DFT results

At the ωB97X-D3(BJ) level, gaseous TeCl(SMe) (name: chloro(methanethiolato)tellurium) shows a Te–Cl distance of 2.340 angstrom, a Te–S distance of 2.314 angstrom and a ∠Cl–Te–S of 100 degrees.
At the PBE0-D3(BJ) level, gaseous TeCl(OEt) shows a R(Te-Cl), central atom-ligand of 2.337 angstrom, a R(Te-O), central atom-ligand of 1.931 angstrom, an intrinsic atomic orbital charge on the central Te of 0.72 e and a net Bader charge on the Te center of 1.01 e.
At the ωB97X-D3(BJ) level, gaseous TeCl2⁻ (doublet, anion of: tellurium dichloride) shows a central atom–ligand distance d(Te–Cl) of 2.563 angstrom and a bond angle ∠(Cl–Te–Cl) of 180 degrees.
At the ωB97X-D3(BJ) level, gaseous TeCl (name: tellurium monochloride) shows a Te–Cl distance of 2.303 angstrom.
At the ωB97X-D3(BJ) level, gaseous TeCl(SH)⁺ (doublet, cation of: chloro(sulfanyl)tellurium) shows a Te–Cl distance of 2.244 angstrom, a Te–S distance of 2.306 angstrom and a ∠Cl–Te–S of 96 degrees.